DFT results

K4Re2OCl10 (#139) was studied in r²SCAN+rVV10, where its K-projected mean phonon frequency equals 97 cm^-1, its Re-projected mean phonon frequency equals 150 cm^-1, its O-projected mean phonon frequency equals 518 cm^-1 and its Cl-projected mean phonon frequency equals 181 cm^-1.

O3-potassium chromium disulfide was studied in r2SCAN meta-GGA, where its K-projected mean phonon frequency equals 135 cm^-1, its Cr-projected mean phonon frequency equals 224 cm^-1 and its S-projected mean phonon frequency equals 249 cm^-1.

Within r2SCAN meta-GGA, double perovskite Sr2NdSbO6 is found to have a Sr-projected mean phonon frequency of 129 cm^-1, a Nd-projected mean phonon frequency of 153 cm^-1, a Sb-projected mean phonon frequency of 244 cm^-1 and an O-projected mean phonon frequency of 392 cm^-1.

Within r2SCAN meta-GGA, AgRhF6 (#14) is found to have an Ag-projected mean phonon frequency of 126 cm^-1, a Rh-projected mean phonon frequency of 273 cm^-1 and a F-projected mean phonon frequency of 304 cm^-1.

KAuSe2 (#127) was studied in r²SCAN+rVV10, where its K-projected mean phonon frequency equals 108 cm^-1, its Au-projected mean phonon frequency equals 111 cm^-1 and its Se-projected mean phonon frequency equals 145 cm^-1.

Within r²SCAN+rVV10, BaC2O4·2H2O (#14) is found to have a Ba-projected mean phonon frequency of 100 cm^-1, a H-projected mean phonon frequency of 1696 cm^-1, a C-projected mean phonon frequency of 961 cm^-1 and an O-projected mean phonon frequency of 451 cm^-1.

LaPt (#63) was studied in r2SCAN meta-GGA, where its La-projected mean phonon frequency equals 96 cm^-1 and its Pt-projected mean phonon frequency equals 70 cm^-1.

Within r²SCAN+rVV10, CuHgInTe3 (Cm) is found to have a mean vibrational frequency of 106 cm^-1, an equivalent Debye temperature for the first phonon frequency moment of 203 K, a widest gap in the phonon density of states of 0 cm^-1, a vibrational zero-point energy of 19.6 meV per atom and a constant-volume specific heat capacity at 298 K of 0.191 kJ/(kg K).

Mn2GeSe4 olivine was studied in r2SCAN meta-GGA, where its Mn-projected mean phonon frequency equals 128 cm^-1, its Ge-projected mean phonon frequency equals 199 cm^-1 and its Se-projected mean phonon frequency equals 139 cm^-1.

GeTeSe (#12) was studied in r²SCAN+rVV10, where its Ge-projected mean phonon frequency equals 178 cm^-1, its Te-projected mean phonon frequency equals 90 cm^-1 and its Se-projected mean phonon frequency equals 124 cm^-1.

BiMgO(PO4) (P21/c) was studied in r2SCAN meta-GGA, where its Bi-projected mean phonon frequency equals 109 cm^-1, its Mg-projected mean phonon frequency equals 316 cm^-1, its P-projected mean phonon frequency equals 638 cm^-1 and its O-projected mean phonon frequency equals 483 cm^-1.

Within r2SCAN meta-GGA, β-molybdenum disilicide is found to have a Mo-projected mean phonon frequency of 231 cm^-1 and a Si-projected mean phonon frequency of 323 cm^-1.

Ag3VSe4 (#215) was studied in r²SCAN+rVV10, where its Ag-projected mean phonon frequency equals 93 cm^-1, its V-projected mean phonon frequency equals 265 cm^-1 and its Se-projected mean phonon frequency equals 155 cm^-1.

Ba2Cu(PO4)2 (#12) was studied in r2SCAN meta-GGA, where its Ba-projected mean phonon frequency equals 104 cm^-1, its Cu-projected mean phonon frequency equals 214 cm^-1, its P-projected mean phonon frequency equals 633 cm^-1 and its O-projected mean phonon frequency equals 488 cm^-1.

Rb2SiS3 (#12) was studied in r²SCAN+rVV10, where its Rb-projected mean phonon frequency equals 72 cm^-1, its Si-projected mean phonon frequency equals 388 cm^-1 and its S-projected mean phonon frequency equals 224 cm^-1.

Within r2SCAN meta-GGA, ZrCuSi (#62) is found to have a Zr-projected mean phonon frequency of 174 cm^-1, a Cu-projected mean phonon frequency of 168 cm^-1 and a Si-projected mean phonon frequency of 310 cm^-1.